Calculated properties

## Zn$_5$Al$_{18}$O$_{32}$ [R3m]
DFT-HSE06 results
theoretical band-gap energy: 6.0 eV

## AlTe [C2/m], Sb on Te's site
the study of a defect (r2SCAN+rVV10, along one configuration coordinate) results
room-temperature linewidth of the acceptor emission band: 0.22 eV
Huang-Rhys factor of the defect: 5.1

## BSe [P-3m1]
vdW-DF-cx results
magnetization M: 0.0 μB/atom

## Ca$_3$InP$_3$ [Pnma]
DFT-r2SCAN results
atomic volume: 24 Å³/atom

## Sr$_4$Ca$_2$Pb$_2$Mg$_3$NiW$_4$O$_{24}$ [P$\bar{1}$], (1$\bar{1}$1) face, against: InP
band alignment (HSE06, as a correction to r2SCAN) results
remark: about 1.6 eV less on a face of like energy
HSE06 CBO vs. InP: 2.58 eV

## YAgO2 [R-3m], (01-12) surface
DFT-r2SCAN results
valence band maximum below the vacuum level: 5.2 eV

## Ba4Pb2CuTi4TaNb2O22 [P4/mmm]
DFT-HSE06 results
theoretical minimum vertical gap between the valence and conduction bands: 2.53 eV

## SiPCl [R3m]
r2SCAN+rVV10 results
E$_{form}$: -0.7 eV per atom

## InO(OH) (indium oxide hydroxide) [Pmn2$_1$], (120) face
DFT-r2SCAN results
surface energy per unit area: 1.0 J/m²

## ZnPt$_{17}$S$_{36}$ [P2/m]
HSE06+D3 results
magnetization M: 0.0 μB/atom

## ThHf$_2$O$_6$ [P$\bar{3}$1m]
DFT-HSE06 results
theoretical band-gap energy: 6.2 eV

## Co$_3$BeGe$_2$ [Amm2]
DFT-r2SCAN results
ρ: 7.11 g/cm^3
energy relative to the most stable decomposition products: 176 meV/atom
E$_{coh}$ per atom: 4.26 eV per atom
density of states at the Fermi level: 0.61 per eV per atom

## Pt4Cu2ZnAl [P4/mmm]
DFT-r2SCAN results
E$_{form}$: -0.6 eV per atom

## NbSbO5 [Cc]
DFT-r2SCAN results
ρ: 5.93 g/cm^3
energy relative to the most stable decomposition products: 8 meV/atom
E$_{coh}$ per atom: 5.48 eV per atom

## BaAg$_2$GeS$_4$ [I$\bar{4}$2m]
DFT-r2SCAN results
ρ: 4.85 g/cm^3
energy relative to the most stable decomposition products: -33 meV/atom
E$_{coh}$ per atom: 3.87 eV per atom
experimental value: density 4.898 g/cm³ (tetragonal, calculated from X-ray cell)

## BaO (baria) [P6$_3$/mmc]
DFT-r2SCAN results
ρ: 5.12 g/cm^3
energy relative to the most stable decomposition products: 42 meV/atom
E$_{coh}$ per atom: 5.16 eV per atom
experimental value: BaO (Fm-3m): cohesive energy 5.15 eV per atom (from formation heats); BaO (cubic, Fm-3m): density 5.992 g/cm³ (single crystal, 298 K)